transition-state theory on HSE06-D3(BJ)//r2SCAN+rVV10 run on methylated amorphous SiO2 (a model of SiOCH), with 2.8 Si-CH3 and 1.4 OH per nm², reaction O-H* + Ru(cymene)(chd) → O-Ru(cymene)(chd·H)* (Ru(cymene)(chd) = (1,3-cyclohexadiene)(p-cymene)ruthenium) at a full inhibitor layer of (dimethylamino)trimethylsilane (bound by SiMe3(NMe2) + H* → SiC3H9* + C2H7N; 0.7 per nm²), 1.45 nm² cell, gas at 10 Pa (remark: not checked against measurements; from a constrained structure, not a true saddle; one patch of a glass that a learned potential made; the product can fall back, so it assumes a further step that takes 1 s; the slab may have a lower form; with estimated vibrations) finished: log10 of the net rate per site in s⁻¹ at 150 °C, for this reaction in the absence of competing ones = -15.0, log10 of the net rate per site in s⁻¹ at 250 °C, for this reaction in the absence of competing ones = -13.8, log10 of the net rate per site in s⁻¹ at 350 °C, for this reaction in the absence of competing ones = -14.2